DFT results

MgGeTi2O6 (space group R3) / rev-vdW-DF2 / hole mass (harmonic mean over directions): 6.914 m_e
In5P3Sb2 (11-20) surface (space group R3m, No. 160), thickness t = 4.3 Å / r2SCAN / calculated band gap: 1.74 eV
MnCoAl2, (110)-cut slab, roughly 8 angstroms thick / PBEsol / magnetic moment: 0.68 μB/atom
InGaSe2 (space group R3m, No. 160), two-dimensional crystal, 4L / HSE06@PBE / calculated band gap: 1.12 eV
AlInGa2O6 (space group R3) / PBEsol / hole mass (harmonic mean over directions): 1.614 m_e / energy of mixing from InGaO3 and AlGaO3 in the R32 structure: 2.997 meV/atom
Mn8Ru4Si3Ge (space group P-43m, No. 215) / rev-vdW-DF2 (remark: doubtful) / density of states within about 0.4 eV of the Fermi level: 0.503 states/eV per atom / largest spin moment on one atom: 2.527 μB
orthorhombic tungsten(IV) telluride, two-dimensional crystal, 1-layer slab / r²SCAN+D3(BJ) / formation energy: -0.02 eV/atom
GeSiO4 (010) surface (space group Cmmm, No. 65), thickness t = 15.3 Å / PBEsol+D3(BJ) / electron affinity: 5.48 eV